(110) LiSi₂N₃ surface (space group No. 36), 4.6 Å film by HSE06@PBE => theoretical lowest direct band-gap energy E_dir 4.765 eV
Ni-Cu compound NiCu₂ (space group No. 225), substitutional Co impurity at the Ni site, 1 in 8 by LDA => lattice parameter a 5.319 Å, ⟨d_NN⟩ (dopant site, 8-fold coordination) 2.302 Å, ΔV_atom/V_atom 0.024 %
Y-Pd-Ni-Bi compound Y₂PdNiBi₂ (space group No. 160), substitutional Au impurity at the Ni site, 1 in 4 by mBJ => theoretical ε(lowest unoccupied) − ε(highest occupied) 0.000 eV
rutile GeO2 (space group P42/mnm), (100) surface, 11.2 Å film by PBEsol+D3(BJ) => CBM depth below vacuum 6.56 eV